{"formula": "CdPdAu6 intermetallic", "sg": "No. 139", "xc": "DFT (r2SCAN)", "density [g/cm³]": 16.70, "mean distance to the nearest neighbour [Å]": 2.887, "lattice constant a [Å]": 4.083, "lattice constant c [Å]": 16.71, "mean distance from the Cd site to its 12 nearest neighbours [Å]": 2.896}